Crystal, Symmetry, Case, Functional, Result
CuMgMo2N3, P3m1, -, r²SCAN, density 7.47 g/cm³; energy above competing phases 61 meV/atom; cohesive energy 5.17 eV/atom; states at Fermi level 0.15 per eV per atom
Ag2Cu2Fe5NaSe10, "I-4, #82", -, r²SCAN, density 5.14 g/cm³; energy above competing phases 35 meV/atom; cohesive energy 3.57 eV/atom
BaPbSn, "P2/m, #10", -, r2SCAN+rVV10, density 7.08 g/cm³; energy above competing phases 7 meV/atom; cohesive energy 3.61 eV/atom; states at Fermi level 0.01 per eV per atom
NbO2Sr, "I4/mmm, #139", -, r²SCAN, density 5.62 g/cm³; energy above competing phases 177 meV/atom; cohesive energy 5.99 eV/atom; states at Fermi level 0.30 per eV per atom
In2Se5Zn2, "Pc, #7", -, r2SCAN+rVV10, density 5.51 g/cm³; energy above competing phases 10 meV/atom; cohesive energy 3.21 eV/atom
CuIrO2, "P-6m2, #187", -, r²SCAN, density 11.27 g/cm³; energy above competing phases 228 meV/atom; cohesive energy 4.69 eV/atom; states at Fermi level 0.67 per eV per atom
BiMo2O7, "Cmcm, #63", -, r2SCAN+rVV10, density 6.33 g/cm³; energy above competing phases 6 meV/atom; cohesive energy 5.42 eV/atom; states at Fermi level 0.09 per eV per atom
NTiZr2, "Immm, #71", -, r²SCAN, density 5.99 g/cm³; energy above competing phases 31 meV/atom; cohesive energy 6.25 eV/atom; states at Fermi level 0.60 per eV per atom
MoO6Zn3, "P2, #3", -, r²SCAN, density 5.64 g/cm³; energy above competing phases 38 meV/atom; cohesive energy 4.52 eV/atom
C3Mn4V5, "I4/mmm, #139", -, r²SCAN, density 6.31 g/cm³; energy above competing phases 62 meV/atom; cohesive energy 5.28 eV/atom; states at Fermi level 0.54 per eV per atom
Ga2S5, "P2_1, #4", spin polarisation off, r2SCAN+rVV10, density 3.02 g/cm³; cohesive energy 3.59 eV/atom
N6Ta3Ti, "P2_1/c, #14", -, r2SCAN+rVV10, density 10.50 g/cm³; energy above competing phases 37 meV/atom; cohesive energy 7.29 eV/atom; states at Fermi level 0.14 per eV per atom
Bi2Si2Zn, "I4_1/amd, #141", -, r2SCAN+rVV10, density 6.48 g/cm³; energy above competing phases 253 meV/atom; cohesive energy 3.03 eV/atom; states at Fermi level 0.15 per eV per atom
CIrMn3, "Pm-3m, #221", -, r²SCAN, density 10.22 g/cm³; energy above competing phases 133 meV/atom; cohesive energy 5.04 eV/atom; states at Fermi level 0.48 per eV per atom
F6GaRh, "C2/m, #12", -, r²SCAN, density 4.34 g/cm³; energy above competing phases 29 meV/atom; cohesive energy 4.02 eV/atom
AlO5RhTi, "P2/c, #13", spin polarisation off, r2SCAN+U, density 5.46 g/cm³
B4Mo4Rh, "C2/m, #12", -, r²SCAN, density 9.09 g/cm³; energy above competing phases 27 meV/atom; cohesive energy 6.32 eV/atom; states at Fermi level 0.42 per eV per atom
O7Ta2Zr, "C2/c, #15", -, r²SCAN, density 7.63 g/cm³; energy above competing phases 19 meV/atom; cohesive energy 7.42 eV/atom
MgB2O4, Fdd2, -, r²SCAN, density 3.53 g/cm³; cohesive energy 6.16 eV/atom
Ca2Cu2Te3, "C2/m, #12", -, r²SCAN, density 5.08 g/cm³; energy above competing phases 38 meV/atom; cohesive energy 3.77 eV/atom
AcPo2Tl, "R-3m, #166", -, r2SCAN+rVV10, density 8.46 g/cm³; energy above competing phases 20 meV/atom; cohesive energy 3.87 eV/atom
Bi3Cr2, "Pm, #6", -, r2SCAN+rVV10, density 9.20 g/cm³; energy above competing phases 50 meV/atom; cohesive energy 2.98 eV/atom; states at Fermi level 0.19 per eV per atom
SiTi8, "Cmmm, #65", -, r²SCAN, density 4.48 g/cm³; energy above competing phases 36 meV/atom; cohesive energy 4.88 eV/atom; states at Fermi level 0.51 per eV per atom
BiGaPtSe4, "Pnma, #62", spin polarisation off, r2SCAN+rVV10, density 7.31 g/cm³; cohesive energy 3.71 eV/atom
F4ORhV, "Pc, #7", -, r2SCAN+U, density 5.06 g/cm³; energy above competing phases 57 meV/atom; states at Fermi level 0.27 per eV per atom
BiB2Se6, P-1, -, r2SCAN+rVV10, density 5.53 g/cm³; energy above competing phases 141 meV/atom; cohesive energy 3.58 eV/atom
CoAu2Te5, P2/m, -, r2SCAN+rVV10, density 9.24 g/cm³; energy above competing phases 82 meV/atom; cohesive energy 3.18 eV/atom; states at Fermi level 0.45 per eV per atom
TiNb2O4, P-1, -, r2SCAN+U, density 5.76 g/cm³
O5ScTi2, "Cc, #9", -, r2SCAN+U, density 4.07 g/cm³; energy above competing phases 18 meV/atom
O5Pt3Rh, "Pnma, #62", -, r²SCAN, density 12.30 g/cm³; energy above competing phases 24 meV/atom; cohesive energy 4.71 eV/atom; states at Fermi level 0.17 per eV per atom
Mn2SiSnY, "I4mm, #107", -, r²SCAN, density 5.95 g/cm³; energy above competing phases 102 meV/atom; cohesive energy 4.15 eV/atom; states at Fermi level 0.50 per eV per atom
O8Ru3, "P2_1/c, #14", -, r²SCAN, density 6.06 g/cm³; energy above competing phases 51 meV/atom; cohesive energy 4.72 eV/atom; states at Fermi level 0.25 per eV per atom